| Formula | Method | Remark | Result |
|---|---|---|---|
| formation of the [TaOF₃(OH)(H₂O)]⁻ anion by H⁺ release from aqueous [TaF₃(OH)₂(H₂O)] | ωB97M-V/SMD//B3LYP-D4 with no outer waters and a literature proton hydration energy | this method missed its lab check; the method's mean absolute error on like measurements is 4.1 log units | pKa at 25 °C -1.9; standard Gibbs energy of reaction at 25 °C -10.7 kJ/mol |
| the aqueous equilibrium [Co(H2O)6]³⁺ ⇌ [Co(OH)(H2O)5]²⁺ + H⁺ | DLPNO-CCSD(T)/CBS//B3LYP-D4 plus ωB97M-V/SMD solvation with no outer waters and a literature proton hydration energy | the same calculation in ωB97M-V/SMD missed its lab check; the method's mean absolute error on like measurements is 4.4 log units | pKa at 25 °C -9.0 |